Calculations on tetragonal Fe3Co2 (No. 139) (ε_biax = +2.25% in the (001) plane, all other strains zero) with DFT-PBEsol (remark: doubtful) yield a magnetization M of 2.30 μ_B/atom.
With DFT-PBE, we obtain for MnRh2Ti (Fm-3m) a magnetization M of 1.19 μ_B/atom.
Calculations on a 2D slab of VSnS4 (uniaxially strained in-plane by -2%, normal to a shortest lattice vector) with DFT-HSE06 yield a magnetization M of 0.17 μ_B/atom.
Calculations on trirutile Ta2VO6 (AFM stacking of FM (001) layers) with LDA (VWN) yield a magnetization M of 0.00 μ_B/atom.
Calculations on orthorhombic Mn2TiO5 (No. 63) with PBE+U yield a magnetization M of 1.00 μ_B/atom.
With RPBE, we obtain for TiFe3Co2 (Cmmm) (-3% biaxial strain in the (010) plane) (remark: doubtful) a magnetization M of 1.54 μ_B/atom.
Calculations on cubic CaCu3Ru4O12 (No. 204) with vdW-DF-C09 yield a magnetization M of 0.00 μ_B/atom.
With PBE+U, we obtain for orthorhombic Ba4Co2In2O9 (No. 69) a magnetization M of 0.00 μ_B/atom.
Calculations on tetragonal Fe2PtNi9 (No. 123) with vdW-DF-C09 yield a magnetization M of 0.93 μ_B/atom.
Calculations on cubic Pr3ZnC (No. 221) with PBE+D4+U yield a magnetization M of 1.36 μ_B/atom.
Calculations on tetragonal FePd3PtNi3 (No. 115) (same cell size and shape as FeCo3PtNi3) with DFT-PBEsol yield a magnetization M of 0.66 μ_B/atom.
Calculations on PtCo5Al2 (R-3m) with DFT-PBE yield a magnetization M of 0.87 μ_B/atom.
Calculations on rhombohedral RuCo3GeSi3 (No. 146) (ε_biax = +1.5% in the (0001) plane, all other strains zero) with DFT-PBEsol yield a magnetization M of 0.11 μ_B/atom.
With DFT-r2SCAN, we obtain for triclinic LiV8GaO16 (No. 2) a magnetization M of 0.00 μ_B/atom.
Calculations on tetragonal MnP2F12 (No. 122) with DFT-r2SCAN yield a magnetization M of 0.33 μ_B/atom.
With DFT-PBE, we obtain for trigonal LaIrNiAs2 (No. 154) a magnetization M of 0.00 μ_B/atom.
Calculations on orthorhombic MnNF (No. 31) (uniaxial strain ∥ [001]: +2%, transverse dimensions constant) with DFT-PBEsol yield a magnetization M of 0.65 μ_B/atom.
Calculations on Zr3Co8Al (R3m) with DFT-PBE yield a magnetization M of 0.43 μ_B/atom.
Calculations on tetragonal CdCuGe2O4 (No. 99) with rev-vdW-DF2 yield a magnetization M of 0.11 μ_B/atom.
Calculations on hexagonal Cu2Mn3NbO8 (No. 186) with DFT-r2SCAN yield a magnetization M of 0.86 μ_B/atom.
Calculations on orthorhombic Cu2MnSnSe4 (No. 38) with DFT-PBE yield a magnetization M of 0.55 μ_B/atom.
With DFT-PBEsol, we obtain for trigonal Co2AuIn2 (No. 156) (remark: doubtful) a magnetization M of 0.38 μ_B/atom.
With DFT-PBE, we obtain for monoclinic Fe2CoNiB4 (No. 6) ((001) plane strained biaxially by -2%) a magnetization M of 0.19 μ_B/atom.
Calculations on CoPtNi2 (Cmmm) with DFT-PBEsol yield a magnetization M of 0.83 μ_B/atom.